Simulation summary

compound  space group  case  functional  remark  result
ordered In0.6Al0.4Sb  C2  -  PBE+D3(BJ)  doubtful: it includes the strain energy of another functional's geometry  formation energy -0.06 eV per atom
VPtS4 (vanadium platinum sulfide)  P2/m  -  LDA  -  density of states within about 0.2 eV of the Fermi level 0.438 states/eV per atom; spin polarisation near the Fermi level 71.81 %; largest spin moment on one atom 1.006 μB
ordered Si0.5Ge0.5  R-3m  (0001) plane strained biaxially by +0.75%  optB88-vdW  -  volume 22.4 Å³ per atom
Bi2O2Se  I4/mmm  -  SevenNet-0 (machine-learned potential)  without LO-TO splitting  highest zone-center phonon 396 cm⁻¹